Calculated properties

We ran transition-state theory on r2SCAN+rVV10 on the reaction [C6H6N]* + HfCp(OMe)3 → OMe* + [C6H6N]Hf(C5H5)(OMe)2 (HfCp(OMe)3 = (cyclopentadienyl)trimethoxohafnium) at a full inhibitor layer of aniline (bound by aniline + OH* → C6H6N* + H2O; 4.2 per nm²), less one molecule per cell, on amorphous HfO2 with 6.7 OH/nm² (1.19 nm² supercell, gas pressure 10 Pa) (remark: not checked against measurements; from a constrained structure, not a true saddle; one patch of a glass that a learned potential made; the products lie above the transition state; with estimated vibrations) and found that its log10 of the prefactor of the reaction from the adsorbed state in s⁻¹ (250 °C) is 4.8 and its log10 of the rate constant of the reaction from the adsorbed state in s⁻¹ (250 °C) is -3.9.

We ran r2SCAN+rVV10 on H2 adsorbed on a full inhibitor layer of trichloro(propyl)silane (bound by Si(nPr)Cl3 → SiC3H7Cl2* + Cl*; 1.7 per nm²) on clean (100) surface of TiN (1.78 nm² supercell) and found that its change in the cell's dipole moment on adsorption (positive if its positive end points outward) is 0.02 e Å, its change in work function on adsorption is -0.03 eV, its zero-point correction to the adsorption energy is 0.12 eV and its harmonic entropy of adsorption (250 °C, 1 bar) is -108 J/(mol K).